{"compound": "IrSi", "space_group": "Pnma", "system": "P_i defect, another low-energy configuration, substitutional P on the Si sublattice with the ejected Si left off-lattice, P with 6 Ir and 2 Si neighbors and 0.14 Å from the closest Si site of the perfect crystal", "method": "RPBE on rescaled r2SCAN geometries", "remark": "not checked against measurements; the lowest interstitial has a host atom off its site, which may take a high barrier to reach", "ΔE without ZPE vs. the lowest-energy r2SCAN site (P next to 6 Ir and 2 Si, host Si off-lattice) [eV]": 0.05}
{"compound": "Ta2N", "space_group": "P-31m", "system": "interstitial He, another low site, He next to 4 Ta and 3 N, 1.44 Å from the nearest ideal Ta site", "method": "r2SCAN", "remark": "not checked against measurements", "ΔE without ZPE vs. the lowest-energy r2SCAN site (He next to 3 Ta and 3 N) [eV]": 0.21}